## monoclinic TcOCl4 (P21/c)
r2SCAN+rVV10 results
theoretical least direct gap: 1.08 eV